Task: estimate the DFT-r2SCAN result for NbWMo (Fmm2).
Answer: mean Nb Bader volume 15.2 Å³, mean W Bader volume 17.6 Å³ and mean Mo Bader volume 16.5 Å³

Task: estimate the DFT-r2SCAN result for MgPd14Ga (#123).
Answer: mean Mg Bader volume 5.2 Å³, mean Pd Bader volume 15.8 Å³ and mean Ga Bader volume 11.7 Å³

Task: estimate the DFT-r2SCAN result for Ru2HfAl (#225).
Answer: mean Ru Bader volume 20.8 Å³, mean Hf Bader volume 12.0 Å³ and mean Al Bader volume 6.8 Å³

Task: estimate the DFT-r2SCAN result for Nd(HCO2)3 (R3m).
Answer: mean Nd Bader volume 16.2 Å³, mean H Bader volume 4.6 Å³, mean C Bader volume 5.9 Å³ and mean O Bader volume 14.1 Å³

Q: What does r2SCAN+U give for Ti2VO5 (C2/c)?
A: The mean Ti Bader volume is 7.1 Å³, the mean V Bader volume is 9.2 Å³ and the mean O Bader volume is 12.4 Å³.

Task: estimate the DFT-r2SCAN result for La2Pd4Ge3Bi (#115).
Answer: mean La Bader volume 22.4 Å³, mean Pd Bader volume 20.8 Å³, mean Ge Bader volume 18.7 Å³ and mean Bi Bader volume 24.4 Å³

Q: What does DFT-r2SCAN give for K2AsHF6 (#1)?
A: The mean K Bader volume is 20.1 Å³, the mean As Bader volume is 13.9 Å³, the mean H Bader volume is 0.9 Å³ and the mean F Bader volume is 16.9 Å³.

Q: What does r2SCAN+rVV10 give for RbAgH2Br4 (I222)?
A: The mean Rb Bader volume is 27.5 Å³, the mean Ag Bader volume is 24.1 Å³, the mean H Bader volume is 3.7 Å³ and the mean Br Bader volume is 36.5 Å³.

Task: estimate the DFT-r2SCAN result for LuCo6Ge6 (P6/mmm).
Answer: mean Lu Bader volume 13.0 Å³, mean Co Bader volume 11.4 Å³ and mean Ge Bader volume 14.8 Å³

Task: estimate the r2SCAN+rVV10 result for HgNbI6 (C2/m).
Answer: mean Hg Bader volume 24.5 Å³, mean Nb Bader volume 14.9 Å³ and mean I Bader volume 44.4 Å³

Task: estimate the DFT-r2SCAN result for Cr3Ge (#223).
Answer: mean Cr Bader volume 11.5 Å³ and mean Ge Bader volume 16.6 Å³

Q: What does DFT-r2SCAN give for CoNi4Pt3 (#12)?
A: The mean Co Bader volume is 10.5 Å³, the mean Ni Bader volume is 10.8 Å³ and the mean Pt Bader volume is 16.1 Å³.